Computed values

bare (010) face of beta-Ga$_{2}$O$_{3}$, surface Ga atom (bonded to 3 O, and to O of the adsorbate; 0.1 Å below the adsorbate-free surface's top heavy atom) beside the adsorbed product of the step H2O → OH* + H* (H2O dissociates at a bond to H), θ = 0.73 nm⁻²
functional: PBEsol ΔSCF on r2SCAN+rVV10 geometries
remark: its lab check passed, but had no case like this; the surface is metastable, as it has a lower form; the product may have lower forms
core-level Ga 2p3/2 binding-energy shift (relative to the substrate's own line): 0.76 eV

unsupported 6-cation-layer Hf$_{0.5}$Zr$_{0.5}$O$_{2}$ (001) slab cleaved from the tetragonal P42/nmc phase, planes indexed in a 3.6 × 3.6 × 5.2 Å lattice, alternating hafnium and zirconium planes, 2 F replacing oxygen at each of 2 site(s) per 26 Å² per face
functional: LDA on r2SCAN+rVV10 geometries
remark: not checked against measurements; it may have no barrier to the lower form; only metastable
surface energy (mean of both faces, relative to the crystal and free HF and H2O at 0 K): -1.0 J/m2
energy relative to the bulk monoclinic (P21/c) phase and free HF and H2O at 0 K: -189.0 meV per cation

polar orthorhombic HfO$_{2}$ (space group Pca2$_{1}$), defect pair of yttrium at the hafnium position and silicon at the hafnium position (YHf–SiHf), charge 0, spin 1/2, about C1 symmetry, nucleus: O with 3 Hf at 2.08 to 2.22 Å and 1 O at 2.19 Å, 2.19 Å from the atom with the most spin
functional: PBEsol on HSE06 geometries
remark: a lower, rearranged state exists; the electron may be partly the host's own
isotropic ¹⁷O hyperfine coupling a: -44.8 MHz
axial ¹⁷O hyperfine coupling b (A∥ = a + 2b): -54.6 MHz
quadrupole coupling eQVzz/h of ¹⁷O: -4.15 MHz
net spin on the atom (in its Voronoi cell): 0.346 electrons

a single Ti adatom on diamond(111), with one H on each top C atom
functional: PBEsol
remark: the same calculation in r2SCAN+rVV10 missed its lab check on barriers; a barrier under about 0.01 eV isn't resolved
hopping diffusion barrier in the easiest direction: 0.002 eV

amorphous In-Ga-Zn oxide (In:Ga:Zn = 2:1:3), O atom (of a hydroxyl; neighbours Zn at 1.98 Å (which has 4 O), In at 2.17 Å (6 O), Zn at 2.19 Å (5 O); H at 1.013 Å; 1.01 Å from the defect) at interstitial H (charge +1; as a hydroxyl; nearest metals Zn at 2.4 Å, Zn at 2.5 Å, In at 2.5 Å, Ga at 2.7 Å and In at 2.7 Å), 1 eV broadening, energy scale calibrated to ZnO's measured peak
functional: LAK with a full core hole on r2SCAN geometries
remark: such values missed their lab check; a learned potential made the glass; includes a lasting rearrangement of the glass
onset of the O K-edge absorption (where the cross-section reaches 0.25 Mb): 533.29 eV
centroid of the O K-edge absorption (over 528 to 548 eV): 539.73 eV
peak energy of the O K-edge absorption (1st of 3 peaks): 534.7 eV
peak energy of the O K-edge absorption (2nd of 3 peaks): 537.8 eV
peak energy of the O K-edge absorption (3rd of 3 peaks): 540.6 eV

H-covered AlN(0001), neutral As atom on N's site, H on three top atoms in four, 1.00 nm² cell
functional: r2SCAN+rVV10
remark: includes a rearrangement of the surface; its k-points omit Γ, so the gap may be too wide
highest occupied level of the slab (with As in the second atomic layer, relative to vacuum): -7.60 eV
lowest unoccupied level of the slab (with As in the second atomic layer, relative to vacuum): -4.58 eV
highest occupied level of the slab (with As in the fourth atomic layer, relative to vacuum): -8.00 eV
lowest unoccupied level of the slab (with As in the fourth atomic layer, relative to vacuum): -4.37 eV

polar Pca2₁ ZrO$_{2}$ with cation-site fractions of 12.5% Sc and 6.25% W, σ = 0, Zr$_{26}$Sc$_{4}$W$_{2}$O$_{64}$ SQS (one configuration), monodomain, direction 1 = longest axis, direction 3 = +P defined from the fluorite structure
functional: r2SCAN
remark: not checked against measurements
elastic constant C44: 80 GPa
elastic constant C55: 67 GPa
elastic constant C66: 105 GPa

Si$_{0.5}$Ge$_{0.5}$(100)-(2×1):Cl (one Cl per dimer atom), etch step (*Ge)(*Si)GeCl2 + H(g) → (*Si)GeHCl2 + *Ge• (H• breaking the Ge-Ge back bond; once the site has reacted with 1 Cl2), at a site with one Ge that starts bonded to Cl at 2.18, Cl at 2.27, Si at 2.44 and Ge at 2.52 Å, whose 2.52 Å bond breaks, 1.22 nm² cell
functional: r2SCAN+rVV10
remark: this method missed its lab check on barriers; includes the strain of a crowded layer; one random arrangement of the alloy; other bonds change too; semilocal DFT tends to lower or remove radicals' barriers; the saddle may be that of another motion
activation barrier (from an intermediate): 0.14 eV
transition-state energy (relative to the separated reactants): 0.00 eV
reverse barrier: 1.85 eV
overall barrier (largest rise from any state to a later one): 0.14 eV

clean mixed-dimer 2×4 reconstruction of InP(001), reaction InCl(g) → InCl* (adsorption of a growth species), 2.77 nm² supercell
functional: r2SCAN+rVV10
change in the cell's outward dipole (with the molecule adsorbed, from the slab before adsorption): -0.25 e Å

PH3 adsorbed on bare Ni(100), coverage 1.04 per nm², intact
functional: r2SCAN+rVV10
remark: at best metastable, as a reacted form is lower in r2SCAN+rVV10
shortest bond from adsorbate P to surface Ni: 2.10 Å
largest change in P-H bond length on adsorption: -0.004 Å

Al-for-Si substitution at the NiSi$_{2}$(111)/3C-SiC(111) coincidence-lattice interface with Si/Si terminations, Si replaced by a solute atom 2.4 Å from the interface, coverage one solute per 1.13 nm², 9 and 13 surface cells matched, relative rotation 13.9°, SiC strained 2.9% and 2.9%
functional: r2SCAN
remark: not checked against measurements; an idealized interface, with no sites tried inside the SiC
segregation energy from a substitutional site in bulk NiSi2 (negative if bound): 0.21 eV

Zn on Hf's site near the interface of amorphous HfO2 on amorphous In3GaZn2O8, 1.7 Å into the amorphous HfO2 from interface 2, at a site bonded to 6 O
functional: HSE06
remark: one site in one model; a metastable level; involves a charge at which the stack's own anions bond to each other; not converged with the cell's size; this method missed its lab check
transition level above valence band of amorphous In3GaZn2O8 (+2/+1): 1.79 eV
transition level below conduction band of amorphous In3GaZn2O8 (+2/+1): 0.47 eV
transition level above valence band of amorphous HfO2 (+2/+1): 1.74 eV
transition level below conduction band of amorphous HfO2 (+2/+1): 3.81 eV

clean Si(001)-(2×1) capped with a single atomic layer of P, neutral Pb atom on Si's site, 2.36 nm² surface cell
functional: r2SCAN+rVV10
remark: includes a rearrangement of the surface
mean length of the Pb atom's bonds to the host (in the third atomic layer (under a dimer row)): 2.54 Å

(Mg, Hf)-codoped w-AlN with Mg on 16.7% and Hf on 16.7% of cation sites, biaxially strained (+1%) (0001) film, single Al$_{32}$Mg$_{8}$Hf$_{8}$N$_{48}$ SQS, coherent polarization reversal through the layered hexagonal phase
functional: HSE06 on r2SCAN+rVV10 geometries
calculated band gap (at the transition state): 1.9 eV

the reaction cyclo[CCCHCH(O)CH]* → CHCCCHCHO* on Ir(100)
functional: harmonic transition-state theory on r2SCAN+rVV10//rev-vdW-DF2
remark: the same calculation in rev-vdW-DF2 missed its lab check on barriers
log10 of the forward rate constant in s⁻¹ (200 °C): 2.4
log10 of the forward rate constant in s⁻¹ (300 °C): 4.4
log10 of the forward rate constant in s⁻¹ (400 °C): 5.8
log10 of the backward rate constant in s⁻¹ (300 °C): -1.0

nucleophilic cleavage by F⁻ of the Si–N bond in the SiF$_{3}$-NHSiH$_{3}$ cluster model of Si3N4 in aqueous media, explicit solvation by 4 further H2O, 1 mol dm⁻³ etchant, by an associative mechanism
functional: LC-ωPBE-D3(BJ)/SMD//B3LYP-D4
remark: this method missed its lab check
Gibbs energy of the third intermediate relative to the separated reactants (adduct, 25 °C): -53.9 kJ/mol
Gibbs energy of the fourth transition state relative to the separated reactants (Si-N breaks, 25 °C): -29.0 kJ/mol
Gibbs energy of the product complex relative to the separated reactants (25 °C): -45.0 kJ/mol

amorphous In-Zn oxide (In:Zn = 5:1), O atom (neighbours Zn at 1.95 Å (which has 4 O), In at 2.06 Å (5 O), In at 2.13 Å (6 O)), defect-free, quenched sample 2, 1 eV broadening, energy scale calibrated to ZnO's measured peak
functional: r2SCAN with half a core hole
remark: not checked against measurements; a learned potential made the glass
peak cross-section of the O K-edge absorption (1st of 4 peaks): 0.77 Mb
peak cross-section of the O K-edge absorption (2nd of 4 peaks): 0.85 Mb
peak cross-section of the O K-edge absorption (3rd of 4 peaks): 0.93 Mb
peak cross-section of the O K-edge absorption (4th of 4 peaks): 0.53 Mb

amorphous In-Ga-Zn oxide (In:Ga:Zn = 2:1:2), O atom (bonded to 1 In, 1 Ga and 1 Zn; 3.73 Å from the defect) at an O vacancy (charge +2; the missing O was bonded to 1 In, 1 Ga and 2 Zn; nearest metals Ga at 2.1 Å, Zn at 2.4 Å, In at 2.6 Å, Zn at 2.8 Å and In at 3.1 Å)
functional: HSE06 on r2SCAN geometries
remark: such values missed their lab check; a learned potential made the glass; includes a lasting rearrangement of the glass; the sign means little, as η is near 1
quadrupole coupling C_Q of ¹⁷O: -4.55 MHz

WN (space group Pm$\bar{3}$m), migration of the osmium interstitial
functional: r2SCAN
remark: not checked against measurements; a lower, disordered structure isn't counted
energy of the true interstitial above the lowest form, where it takes a host atom's site: 0.25 eV

4H-SiC (space group P6$_{3}$mc), defect pair of a native carbon interstitial and vanadium at the silicon position, 4H polytype, charge +2, spin 1/2, on the quasi-cubic site of Si, about Cs symmetry, nucleus: Si with 4 C at 1.87 to 1.88 Å, 3.27 Å from the atom with the most spin, mean of 2 alike
functional: r2SCAN on HSE06 geometries
net spin on the atom (in its Voronoi cell): 0.009 electrons

ZrI$_{4}$* + SiCl$_{3}$* → ZrI$_{3}$* + SiCl$_{3}$I* over Si-terminated ZrSi$_{2}$(021), with the axes ordered c < a < b
functional: harmonic transition-state theory on rev-vdW-DF2
remark: this method missed its lab check on barriers; only an estimate, as no saddle converged
log10 of the forward rate constant in s⁻¹ (200 °C, per site at unit coverages): 3.0
log10 of the forward rate constant in s⁻¹ (300 °C, per site at unit coverages): 4.6
log10 of the forward rate constant in s⁻¹ (400 °C, per site at unit coverages): 5.7
log10 of the backward rate constant in s⁻¹ (300 °C, per site at unit coverages): 12.0

non-crystalline In–Ga–Zn oxide with [In]:[Ga]:[Zn] = 10:1:1, O atom (bonded to 2 In and 1 Ga at 1.93 to 2.13 Å), defect-free quenched configuration #5
functional: HSE06 on r2SCAN geometries
remark: such values missed their lab check; a learned potential made the glass
quadrupole coupling C_Q of ¹⁷O: -4.38 MHz

breaking of the Ge-O bond by H$_{3}$PO$_{4}$(aq) in germanium silicate modeled as the cluster GeF$_{3}$-OSi(OH)$_{3}$, explicit solvation by 3 further H2O, 1 mol dm⁻³ etchant, by an associative mechanism
functional: PBE0-D3(BJ)/SMD//B3LYP-D4
remark: this method missed its lab check
Gibbs energy of the reactant complex relative to the separated reactants (25 °C): 11.1 kJ/mol
Gibbs energy of the first intermediate relative to the separated reactants (adduct, 25 °C): 6.0 kJ/mol
Gibbs energy of the second transition state relative to the separated reactants (H transfer, 25 °C): 10.0 kJ/mol
Gibbs energy of the second intermediate relative to the separated reactants (adduct, 25 °C): -38.8 kJ/mol
Gibbs energy of the third transition state relative to the separated reactants (Ge-O forms, 25 °C): -13.9 kJ/mol
Gibbs energy of the third intermediate relative to the separated reactants (adduct, 25 °C): -50.2 kJ/mol

ZnTe, scandium at the zinc position (ScZn)
functional: DD-RSH-CAM
remark: spin-orbit coupling matters here, and is left out; less sure for a partly filled d or f shell; this method missed its lab check
transition level above valence band (+1/0): 1.98 eV
transition level below conduction band (+1/0): 0.83 eV
transition level above valence band (0/-1): 2.54 eV
transition level below conduction band (0/-1): 0.27 eV